Calculated properties

At the transition-state theory on rev-vdW-DF2//r2SCAN+rVV10 (no better than guessing on published processes) level, the initial uptake of bis(ethylcyclopentadienyl)ruthenium after the inhibitor benzaldehyde (100 Pa; a full layer wherever it stays) on uncovered Ru(0001) vs. NH<sub>2</sub>/NH-terminated amorphous Si<sub>3</sub>N<sub>4</sub> (4.3 and 4.3 per nm² respectively) (precursor at 10 Pa) (remark: this method missed its lab check on sticking probabilities; first steps on ideal surfaces, not a film's selectivity; one patch of a glass that a learned potential made; the slab has a lower form; this approach missed its lab check on selectivity; uptake on Ru(0001) is rough; uptake on Si3N4 is rough) shows a log10 of the Ru(0001)/Si<sub>3</sub>N<sub>4</sub> uptake rate ratio at 150 °C of 6.5, a log10 of the Ru(0001)/Si<sub>3</sub>N<sub>4</sub> uptake rate ratio at 250 °C of 5.2 and a log10 of the Ru(0001)/Si<sub>3</sub>N<sub>4</sub> uptake rate ratio at 350 °C of 4.4.